First-principles data

Compound & Space group & Method & Result & observed \\
\hline
CdSeO4 & Cmcm & r²SCAN & calculated minimum vertical gap between the valence and conduction bands 3.18 eV & - \\
SrKSb & Pnma & HSE06 & calculated minimum vertical gap between the valence and conduction bands 2.05 eV & - \\
CsMnO$_{4}$ (caesium permanganate) & F$\bar{4}$3m & r²SCAN+U & calculated minimum vertical gap between the valence and conduction bands 2.43 eV & - \\
BiWO4Cl & P4/nmm & HSE06+D3 & calculated minimum vertical gap between the valence and conduction bands 3.18 eV; density ρ 7.46 g/cc; E$_{hull}$ (compound itself excluded from the hull) 78 meV per atom & - \\
cubic spinel zinc orthogermanate & Fd$\bar{3}$m & HSE06 & calculated minimum vertical gap between the valence and conduction bands 3.47 eV & Zn2GeO4 (R-3): band gap = 4.9 eV (300 K) \\
Cu2InAlO4 & C2/c & HSE06 & calculated minimum vertical gap between the valence and conduction bands 2.54 eV & - \\
K$_{4}$GeSe$_{4}$ & P$\bar{4}$3n & HSE06 & calculated minimum vertical gap between the valence and conduction bands 3.23 eV & - \\
Al$_{11}$AcSiO$_{17}$N$_{2}$ & P6$_{3}$mc & HSE06 & calculated minimum vertical gap between the valence and conduction bands 6.00 eV & - \\
Y$_{2}$CF$_{2}$ & P$\bar{3}$m1 & HSE06 & calculated minimum vertical gap between the valence and conduction bands 2.16 eV; density ρ 5.14 g/cc; E$_{hull}$ (compound itself excluded from the hull) -97 meV per atom & - \\
GaTl$_{3}$S$_{3}$ & P2$_{1}$/c & HSE06 & calculated minimum vertical gap between the valence and conduction bands 2.37 eV & - \\
PaCsO$_{3}$ & Pm$\bar{3}$m & HSE06 & calculated minimum vertical gap between the valence and conduction bands 4.95 eV & - \\
Lu$_{2}$SiI$_{2}$ & R$\bar{3}$m & HSE06 & calculated minimum vertical gap between the valence and conduction bands 1.02 eV & - \\